Computed values

When a (110) slab of tetragonal BeCdO2 (space group I-42d) (slab thickness = 6.5 Å) is calculated with HSE03, the electron affinity is 3.56 eV.
We ran r2SCAN meta-GGA on a Zn-for-Cu substitution (Zn_Cu) in hexagonal Hf4CuGaC2 (space group P-6m2) (substituted fraction x = 1/4) and found that its unit cell dimension a is 3.264 Å, its lattice parameter c is 13.80 Å, its avg. dopant–NN distance (6 neighbors) is 2.861 Å and its change in cell volume per atom is 0.893 %.
We ran r2SCAN meta-GGA on TaMo3CN (space group Imm2) and found that its unit cell dimension a is 4.310 Å, its b lattice parameter is 4.333 Å, its lattice parameter c is 8.011 Å, its ρ is 10.98 g/cm^3, its mean distance to the closest neighbouring atom is 2.095 Å and its minimum nearest-neighbour distance is 2.087 Å.
We ran rVV10 on a neutral Ni interstitial in NiNb2S6 (space group C2/m) (27-atom cell) and found that its mean density of states in a window of roughly ±0.4 eV centred on EF is 0.279 states/eV per atom, its spin polarization near the Fermi level is -6.30 %, its total magnetic moment per cell is 0.914 μ_B and its largest local magnetic moment (spin contribution) is 0.714 μ_B.
We ran HSE06 hybrid DFT on a Bi-for-Mg substitution (Bi_Mg) (site 1 of 3) in monoclinic Mg3Sc2SiO8 (space group Cm) (substituted fraction x = 1/6) and found that its unit cell dimension a is 16.85 Å, its b lattice parameter is 3.439 Å, its lattice parameter c is 5.765 Å, its avg. dopant–NN distance (4 neighbors) is 2.360 Å and its change in cell volume per atom is 8.543 %.
When a (100) slab of tetragonal ScZr2Ni2 (space group P4/mbm) (slab thickness = 3.6 Å) is calculated with r2SCAN+rVV10, the E_surf is 2.09 J/m².
When rhombohedral Cs3Rb2AuBi2 (space group R-3m) is calculated with DFT-LDA, the K0 is 20 GPa.
When a (11-20) film of Co3Cu (~7 Å slab cut parallel to {110} of the cubic parent structure, with Pd occupying the outermost Cu sites) is calculated with r2SCAN meta-GGA, the vacuum work function is 4.49 eV.
We ran DD-r2SCANH on Si substituting for Al (next to 1 As and 3 P) in In2Al2P3As (space group P3m1) (1 in 8) (remark: doubtful) and found that its calculated largest spacing between adjacent energy levels near the Fermi level is 0.666 eV, its total magnetic moment per cell is 0.500 μ_B and its largest local magnetic moment (spin contribution) is 0.080 μ_B.
We ran r2SCAN+D3(BJ) on orthorhombic SrCaAg3 (space group Cmcm) and found that its mean density of states in a window of roughly ±0.4 eV centred on EF is 0.446 states/eV per atom.
We ran HISS+SOC on orthorhombic ScPtGa (space group Pnma) and found that its mean density of states in a window of roughly ±0.4 eV centred on EF is 0.315 states/eV per atom.
When NiAg2Al5 (space group R3m) is calculated with HSE12, the mean density of states in a window of roughly ±0.2 eV centred on EF is 0.314 states/eV per atom.
We ran r2SCAN meta-GGA on a neutral Zr antisite on the Sc site (Zr_Sc) in cubic ScZrZn2 (space group Fm-3m) (32-atom supercell) and found that its average displacement of first-nearest-neighbor atoms away from the defect site is 0.015 Å and its maximum displacement of a host atom from its unrelaxed position is 0.015 Å.
When an Al-for-Co substitution (Al_Co) (next to 4 B, 2 Co and 9 Fe) in orthorhombic Fe3Co4NiB4 (space group Amm2) (substituted fraction x = 1/12) is calculated with MACE-MPA-0 (machine-learned potential), the ΔE_sub is -0.28 eV.
We ran DFT (PBEsol) on monoclinic Y4N2Br5Cl (space group Cm) and found that its formation energy from the elements is -2.07 eV per atom.
When a (101) slab of tetragonal YNi2Cu4 (space group I4/mmm) (slab thickness = 11.3 Å) is calculated with DFT (PBEsol), the vacuum work function is 4.70 eV.
When orthorhombic Ag2Al6AsP3Te4 (space group Fmm2) is calculated with HSE06 hybrid DFT, the electron effective mass m* is 0.39 m0.
We ran HSE06 hybrid DFT on a (001) slab of monoclinic IrSbP (space group P21/c) (slab thickness = 5.8 Å) and found that its vacuum work function is 4.71 eV.
When a (110) slab of monoclinic lanthanum disilicate (La2Si2O7) (space group C2/m) (slab thickness = 5.7 Å) is calculated with r2SCAN meta-GGA, the electron affinity is 1.35 eV.
We ran r2SCAN meta-GGA on a (11-20) slab of rhombohedral LaNiO3 (slab thickness = 10.8 Å) and found that its mean distance to the closest neighbouring atom is 1.992 Å, its distance between the top and bottom atomic planes of the slab is 10.07 Å and its minimum nearest-neighbour distance is 1.816 Å.
We ran r2SCAN meta-GGA on a neutral Se vacancy (V_Se) (next to 3 Cd and 1 Zn) in orthorhombic Cd3ZnSSe3 (space group Amm2) (32-atom supercell) and found that its average displacement of first-nearest-neighbor atoms away from the defect site is -0.293 Å and its maximum displacement of a host atom from its unrelaxed position is 0.717 Å.
We ran MS2 on a neutral Bi interstitial in Sc6PtBi2 (space group P31m) (27-atom cell) and found that its mean density of states in a window of roughly ±0.4 eV centred on EF is 0.919 states/eV per atom.
We ran HSE06+D3 on monoclinic MoWS2Se2 (space group P2/m) and found that its atomic volume is 19.0 Å³/atom.
When a (101) slab of tetragonal Hf3Zn2 (space group P4/mmm) (slab thickness = 9.5 Å) is calculated with vdW-DF2, the vacuum work function is 4.32 eV.
We ran TM on CaFeGe2O6 (space group C2/c) and found that its total magnetic moment per atom is 0.40 μ_B/atom.
We ran HSE06+D3(BJ) on a neutral Zr vacancy (V_Zr) in monoclinic HfZrS4 (space group C2/c) (36-atom supercell) (remark: doubtful: the moment doesn't fit the electron count, so bands are partly filled on this k-mesh) and found that its calculated largest spacing between adjacent energy levels near the Fermi level is 1.141 eV, its calculated energy gap between occupied and unoccupied states is 0.000 eV, its total magnetic moment per cell is 0.750 μ_B and its largest local magnetic moment (spin contribution) is 0.285 μ_B.
We ran optB88-vdW on a sheet of LiH2N (space group C2/c) (1 layer) and found that its electron affinity is 1.25 eV.
We ran PET-OMat-S+D3(BJ) (machine-learned potential) on monoclinic W3Se5Te (space group Cm) and found that its G_VRH is 32.54 GPa, its Young's modulus (Voigt–Reuss–Hill average) is 81.12 GPa, its highest zone-center phonon frequency of the computed cell is 293.7 cm-1 and its Poisson's ratio (Hill) is 0.246.
We ran HSE06 hybrid DFT on hexagonal TaAg2 (space group P6/mmm) and found that its atomic volume is 17.2 Å³/atom.
We ran vdW-DF on a (10-11) slab of rhombohedral indium(III) telluride (In2Te3) (space group R-3c) (slab thickness = 9.2 Å) and found that its electron affinity is 4.87 eV.
We ran SevenNet-0 (machine-learned potential) on a neutral Ti vacancy (V_Ti) in tetragonal TiRhCo2 (space group P4/mmm) (vs. pure elements, 32 atoms/cell) and found that its formation energy E_f is 2.95 eV.
We ran vdW-DF3-opt2 on a neutral Sc antisite on the Pt site (Sc_Pt) (5-fold site) in tetragonal Sc2Pt3CuSi4 (space group P-4m2) (vs. pure elements, 40 atoms/cell) (remark: doubtful: it includes the strain energy of another functional's geometry) and found that its formation energy E_f is 2.80 eV.